formula & space group & case & method & result \\
\hline
YbTaO$_4$ (ytterbium tantalate) & P2/c, No. 13 & - & DFT-r2SCAN & square root of the a-axis mean-square displacement of O at 298 K 0.074 angstrom; b-axis RMS displacement of O at 298 K 0.077 angstrom; root mean square atomic displacement (O, ∥ c, 298 K) 0.077 angstrom \\
BaFeAs$_2$O$_8$ & C2/m, No. 12 & - & r2SCAN+U and HSE06 & low-frequency dielectric constant 12.6 \\
Ba(OH)Br·2H$_2$O & P4/nmm, No. 129 & electron carriers & r2SCAN + spin-orbit coupling & (S²σ/τ)_max at T = 300 K 4.9 ×10¹⁰ W/(m K² s); (S²σ/τ)_max at T = 600 K 11 ×10¹⁰ W/(m K² s); (S²σ/τ)_max at T = 900 K 20 ×10¹⁰ W/(m K² s) \\
titanite-type AlCaSiO$_4$F & - & electron carriers & r2SCAN + spin-orbit coupling & Seebeck coefficient at 600 K and a carrier concentration of 1e+18 cm⁻³ -494 uV/K; Seebeck coefficient at 600 K and a carrier concentration of 1e+19 cm⁻³ -299 uV/K; Seebeck coefficient at 600 K and a carrier concentration of 1e+20 cm⁻³ -125 uV/K \\